DFT results

We ran DFT-PBEsol on a neutral Sn vacancy in Ti2TaSn [P42/mmc] (32-atom cell, from the pure elements) and found that its defect formation energy is 4.39 eV.
We ran rev-vdW-DF2 on a zirconium atom occupying a hafnium lattice site (ZrHf) in rhombohedral HfTi₅AlC₃ [R3m] (site fraction 1/4) (remark: doubtful: it includes the strain energy of another functional's geometry) and found that its substitution energy E_sub is 0.03 eV.
When Sc3PdAg2 [P4/mmm] is calculated with r2SCAN-L, the density of states N(E) averaged over approximately EF ± 0.2 eV is 0.805 states/eV per atom.
When Cu substituting for Au in Ba2CaAu [P4/mmm] (1 in 8) is calculated with DFT-PBEsol, the substitution energy E_sub is 1.56 eV.
When a neutral missing fluorine atom (VF) in tetragonal K₂AgCuF₆ [I4/mmm] (30-site supercell) is calculated with v2-sregTM, the density of states N(E) averaged over approximately EF ± 0.4 eV is 0.319 states/eV per atom.
When YScN2 [R-3m] is calculated with DFT-PBEsol, the ΔHf is -1.91 eV/atom.
When the (100) surface of ScZrTaO6 [P42nm] (7.2 Å film) is calculated with DFT-r2SCAN, the electron affinity is 4.04 eV.
We ran r2SCAN+SOC on the orthorhombic NbIr (100) surface [Pmma] (t_film = 6.8 Å) and found that its density of states N(E) averaged over approximately EF ± 0.2 eV is 1.109 states/eV per atom.